Computed values

Hf7NbIn4 (space group No. 8)
functional: HSEsol
remark: doubtful: the cell and its end members may not have kept one structure
ΔE_mix vs. Cmcm Nb2In and Cmcm Hf2In: 0.973 meV per atom